Simulation summary

orthorhombic La7Sn3N2 in Cmmm by r2SCAN => density 6.80 g/cm³, energy above competing phases 38 meV/atom, cohesive energy 4.98 eV/atom, states at Fermi level 0.56 per eV per atom
Rb2CrO3 in P21/m by r2SCAN+U => density 3.91 g/cm³, energy above competing phases 41 meV/atom
monoclinic Gd3As2Te in C2/m by r2SCAN => density 7.69 g/cm³, energy above competing phases 12 meV/atom, cohesive energy 5.08 eV/atom, states at Fermi level 0.31 per eV per atom
MAX-phase Nb2GaC by r2SCAN => density 7.68 g/cm³, energy above competing phases -16 meV/atom, cohesive energy 6.42 eV/atom, states at Fermi level 0.43 per eV per atom [experiment: density = 7.73 g/cm³]
monoclinic SnTe5 in P2/m by optB86b-vdW => density 6.49 g/cm³, energy above competing phases 39 meV/atom, states at Fermi level 0.50 per eV per atom
orthorhombic Mg3HfPt4 in Pmma by r2SCAN => density 13.19 g/cm³, energy above competing phases -8 meV/atom, cohesive energy 5.27 eV/atom, states at Fermi level 0.25 per eV per atom
tetradymite-type Bi2Te2Se in R-3m by r2SCAN => density 7.24 g/cm³, energy above competing phases -11 meV/atom, cohesive energy 2.67 eV/atom [experiment: density = 8.08 g/cm³ (kawazulite, calculated from X-ray cell)]
InSn2Te3 in P-3m1 by PBEsol => density 6.70 g/cm³, energy above competing phases 14 meV/atom, states at Fermi level 0.39 per eV per atom
monoclinic Ba5ScO6 in C2/m by r2SCAN => density 6.10 g/cm³, energy above competing phases 100 meV/atom, cohesive energy 5.41 eV/atom, states at Fermi level 0.15 per eV per atom
tetragonal Nb2Pd in I4/mmm by r2SCAN => density 9.39 g/cm³, energy above competing phases 234 meV/atom, cohesive energy 5.67 eV/atom, states at Fermi level 1.358 per eV per atom
monoclinic AgAuTe4 in P2/c by r2SCAN+rVV10 => density 7.95 g/cm³, energy above competing phases -19 meV/atom, cohesive energy 2.88 eV/atom, states at Fermi level 0.04 per eV per atom [experiment: density = 8.16 g/cm³ (sylvanite, from specific gravity)]
B1 HfC by r2SCAN => density 12.66 g/cm³, energy above competing phases -80 meV/atom, states at Fermi level 0.11 per eV per atom [experiment: density = 12.7 g/cm³ (ceramic, 298 K)]
rhombohedral SnS2 in R-3m by r2SCAN+rVV10 => density 4.34 g/cm³, energy above competing phases -84 meV/atom, cohesive energy 3.73 eV/atom [experiment: SnS2 (P-3m1): density = 4.3 g/cm³, cohesive energy = 3.49 eV per atom (heats of formation)]
orthorhombic Sc6FeCu5 in Immm by r2SCAN => density 5.31 g/cm³, energy above competing phases 46 meV/atom, cohesive energy 4.23 eV/atom, states at Fermi level 0.77 per eV per atom
WRh2Zn in P4/mmm by r2SCAN => density 13.50 g/cm³, energy above competing phases 4 meV/atom, cohesive energy 5.43 eV/atom, states at Fermi level 0.49 per eV per atom
orthorhombic Na2PdO2 in Immm by r2SCAN => density 4.55 g/cm³, energy above competing phases -78 meV/atom, cohesive energy 3.62 eV/atom [experiment: Na2PdO2 (orthorhombic): density = 4.6 g/cm³ (X-ray density, X-ray diffraction)]